Simulation summary

- gaseous AlH3(SMe2), name: (dimethyl sulfide)trihydridoaluminium: ωB97M-V//ωB97X-D3(BJ) S 3p character of the added electron's orbital in the dissociated anion 81 %, H 1s character of the added electron's orbital in the dissociated anion 18 %, RMS radius of the excess-electron orbital in the fragmented anion 1.8 angstrom